Computed values

crystal; symmetry; functional; result
Cu2HgGeSeS3; Cm; DFT-r2SCAN; "elastic constant C11 127 GPa; elastic constant C12 38.0 GPa; elastic constant C13 60.4 GPa; elastic constant C22 117 GPa; elastic constant C23 61.7 GPa; elastic constant C33 91.4 GPa"
MgAg9Zn2; P4/mmm; DFT-r2SCAN; "elastic constant C11 116 GPa; elastic constant C12 88.8 GPa; elastic constant C13 88.8 GPa; elastic constant C33 116 GPa; elastic constant C44 47.0 GPa; elastic constant C66 47.2 GPa"
CuGaMgRu; Pmmm, no. 47; DFT-r2SCAN; "elastic constant C44 48.5 GPa; elastic constant C55 92.8 GPa; elastic constant C66 118 GPa"
Rb₃PuO₄(OH)₂·H₂O; P2₁/c, no. 14; DFT-r2SCAN; "elastic constant C44 10.1 GPa; elastic constant C55 9.5 GPa; elastic constant C66 11.9 GPa; elastic constant C15 -0.7 GPa; elastic constant C25 0.9 GPa; elastic constant C35 2.3 GPa"
Se₆V₂W; C2/m, no. 12; r²SCAN+rVV10; "elastic constant C44 36.8 GPa; elastic constant C55 30.5 GPa; elastic constant C66 26.5 GPa; elastic constant C15 11.5 GPa; elastic constant C25 -0.6 GPa; elastic constant C35 23.3 GPa"
C₂GeSTi₄; P6̄m2, no. 187; DFT-r2SCAN; "elastic constant C11 323 GPa; elastic constant C12 90.3 GPa; elastic constant C13 99.0 GPa; elastic constant C33 341 GPa; elastic constant C44 141 GPa"
CuNa₃Se₄Sn; P2₁/c, no. 14; r²SCAN+rVV10; "elastic constant C11 35.9 GPa; elastic constant C12 19.5 GPa; elastic constant C13 23.4 GPa; elastic constant C22 55.1 GPa; elastic constant C23 21.2 GPa; elastic constant C33 46.3 GPa"
CH2N6O2; P-1; r²SCAN+rVV10; "elastic constant C24 1.5 GPa; elastic constant C25 0.0 GPa; elastic constant C26 4.0 GPa; elastic constant C34 -1.3 GPa; elastic constant C35 1.3 GPa; elastic constant C36 -3.5 GPa"